DFT results

amorphous InGaZnO4, In atom (with a share of the trapped electrons; neighbours O at 2.15, 2.25, 2.29 and 2.31 Å; nearest metal Zn at 2.88 Å; 2.98 Å from the defect) at interstitial H (charge -1; as a hydroxyl; nearest metals Zn at 2.3 Å, Ga at 2.3 Å, Ga at 2.5 Å, Ga at 2.6 Å and Zn at 2.9 Å)
functional: LAK on r2SCAN geometries
remark: such values missed their lab check, which had only other elements; a learned potential made the glass; it may ionize in a larger cell; metals trap two of the electrons, and in HSE06 such forms are almost never as stable as charge +1
quadrupole coupling C_Q of ¹¹⁵In: -287 MHz
field-gradient asymmetry η: 0.44

amorphous In-Ga-Zn oxide (In:Ga:Zn = 3:1:2), In atom (bonded to 5 O at 2.10 to 2.23 Å), defect-free, quenched sample 2
functional: LAK on r2SCAN geometries
remark: such values missed their lab check, which had only other elements; a learned potential made the glass
quadrupole coupling C_Q of ¹¹⁵In: -169 MHz